Si0.5Ge0.5(100)-(2×1), with one H on each dimer atom, reaction Si-H* + SiH3Me → Si-SiH2Me* + H2 (SiH3Me = methylsilane), 1.22 nm² cell | r²SCAN+rVV10 (remark: one random arrangement of the alloy; other bonds change too) | length of the new Si-Si bond in the product 2.34 Å
reaction MoCp(CO)2(NO)* → Mo(cyclo[CCHCHCHCH])(CO)2(NO)* + H* on Mo(110) | rev-vdW-DF2 (remark: this method missed its lab check; it probably has a faster way to split) | forward barrier E_a,fwd, referenced to the adsorbed reactant 2.00 eV | TS energy vs. gas-phase reactant -4.14 eV
the reaction SiHCl2* → SiHCl* + Cl* on Si-terminated hexagonal MoSi2(10-11) | optB88-vdW//rev-vdW-DF2 (remark: the same calculation in rev-vdW-DF2 missed its lab check) | forward barrier E_a,fwd, referenced to the adsorbed reactant 0.05 eV
aqueous cleavage of the Si-H bond of Si-H at a corner of a ten-atom cage cut from silicon and capped with H, as on a (111) face (a cluster model of silicon) by HF, reactants plus 3 explicit H2O, etchant conc. 1 M, direct non-adduct route | r²SCAN-D4/SMD//B3LYP-D4 (remark: this method missed its lab check) | ΔG of the reactant complex vs. separated reactants (25 °C) 28.4 kJ mol⁻¹ | transition-state Gibbs energy with respect to the separated reactants at 25 °C (Si-F bond forming, Si-H bond breaking, 3 hydrogen transfers) 107.4 kJ mol⁻¹ | free energy of the product complex with respect to the isolated reactants at 25 °C -18.3 kJ mol⁻¹
methylated a-SiO₂ representing SiOCH, with surface densities of 2.8 nm⁻² for Si-CH₃ and 1.4 nm⁻² for OH, reaction C4H12NSi* + NH3 → C4H14N2Si + H* at a full inhibitor layer of bis(dimethylamino)dimethylsilane (bound by SiMe2(NMe2)2 + H* → SiC4H12N* + C2H7N; 0.7 per nm²), simulation cell cross-section 1.45 nm² | r²SCAN+rVV10 (remark: one patch of a glass that a learned potential made; the slab may have a lower form) | r(H–O) for the bond formed, product structure 0.96 Å
pristine TiN (100) facet, C atom (in C2H6N; bonded to 3 H and N; one of 2 alike) of reacted Sn(NMe2)4 (split into C6H18N3Sn (on Ti) and C2H6N (on Ti)), surface concentration Γ = 0.86 nm⁻² | PBEsol ΔSCF on r²SCAN+rVV10 geometries (remark: its lab check passed, but had no case like this; other products may be lower) | E_B(C 1s) (E_F = 0, calibrated to one experimental line) 285.80 eV
monoclinic HfO₂(010) film with W(110) top and bottom electrodes and 5.6 × 10¹⁴ cm⁻² of extra oxygen, O atom (bonded to 4 Hf at 2.12 to 2.39 Å; 3.5 Å from the defect's centre; 4.1 Å into the monoclinic HfO2(010) from the electrode's outer plane) at N on O's site (1.7 Å into the monoclinic HfO2(010) from the electrode's outer plane) in a stack | r²SCAN ΔSCF (remark: atoms' shifts narrowly missed their lab check; one small model of the interface) | O 1s chemical shift relative to the same atom in the absence of the defect -0.11 eV
CH₃O(ads) → CH₃(ads) + O(ads) on IrAl(110) with mixed Al/Ir termination | r²SCAN+rVV10//rev-vdW-DF2 (remark: the same calculation in rev-vdW-DF2 missed its lab check) | forward barrier E_a,fwd, referenced to the adsorbed reactant 1.65 eV
C vacancy near the interface of SiO2 on 4H-SiC(1-100), distance to interface 1: 5.6 Å, within 4H-SiC, site coordination: 4 Si | DFT-HSE06 (remark: one site in one model; this method missed its lab check) | 29Si isotropic hyperfine interaction at the main spin-bearing atom, charge state -3 -282.3 MHz
non-crystalline Al₂O₃ carrying 7.2 fluorine atoms per nm² of surface, C atom (bonded to 2 O and C) of intact adsorbed acetic acid, surface concentration Γ = 0.90 nm⁻² | r²SCAN on r²SCAN+rVV10 geometries (remark: one small patch, and a learned potential made the glass; the surface is metastable, as it has a lower form; less sure, as electrons probably drifted into a level that the hole pulls down) | C Bader charge (core-hole state, incl. hole charge) 0.53 e | adsorbate Bader electron gain in the core-hole state (overstates charge transfer) 0.30
Si(110) with H termination away from the reaction site, reaction Ge2H6(g) → Ge2H5* + H* (dissociative adsorption) at two top atoms that surface each other across a trough (bare Si and bare Si), periodic surface cell, 1.25 nm² | r²SCAN+rVV10 (remark: this method missed its lab check on barriers; a barrierless path may exist) | E_a (relative to the adsorbed state) 0.06 eV | E_TS − E(separated reactants) -0.26 eV | backward reaction barrier 2.39 eV | overall activation energy, largest rise from any state to a later one 0.06 eV
bare ruthenium(0001), reaction [C4H7O]* + Hf(NMe2)4 → NMe2* + [C4H7O]Hf(NMe2)3* (Hf(NMe2)4 = tetrakis(dimethylamido)hafnium) at a full inhibitor layer of butanal (bound by butanal → C4H7O* + ½ H2; 3.8 per nm²), less one molecule per cell,, simulation cell cross-section 1.57 nm² | optB88-vdW//r²SCAN+rVV10 (remark: not checked against measurements; from a constrained structure, not a true saddle) | energy of the transition state with respect to the separated reactants -0.32 eV | activation energy E_a referenced to the adsorbed state 0.56 eV
anatase TiO₂:Er,Ta (1 Er and 1 Ta at Ti sites, 8-formula-unit cell), lowest-energy configuration found, zero stress, space group P1 | DFT-PBEsol (remark: not checked against measurements) | lowest non-acoustic phonon frequency at the gamma point (24-atom cell, LO-TO splitting omitted) 45 cm-1 | highest Γ-point optical phonon frequency (24-atom cell, without LO-TO splitting) 902 cm-1
the aqueous cleavage of the Ga-As bond of Ga(OH)2(H2O)-AsH2 (a cluster model of GaAs) by H3PO4, 1 further explicit water, etchant at 1 mol/L, a path on which the metal first binds the new group | ωB97M-V/SMD//B3LYP-D4 (remark: this method missed its lab check; in ωB97M-V/SMD it lies below a neighboring minimum, so is no barrier from that side; includes the metal's uptake of water; the metal may hold too few waters) | Gibbs free energy change from the isolated reactants to transition state 3 (gallium–arsenic bond scission) at 25 °C -15.8 kJ mol⁻¹
a bilayer of H-MoSTe (S-Mo-Te from the bottom) on MoSe2 in AbA CaC stacking, sites lettered from the bottom, anions in capitals, strained to a common lattice | r²SCAN+rVV10 (remark: not checked against measurements) | calculated electronic band gap 0.51 eV
gaseous Nb(OH)2, name: dihydroxoniobium | PBE0-D3(BJ)//ωB97X-D3(BJ) (remark: not checked against measurements) | vertical ionisation energy (VIE) 7.18 eV | AIE 7.10 eV | VEA 0.23 eV | EA_ad 0.26 eV | anion vertical electron detachment energy (VEDE) 0.25 eV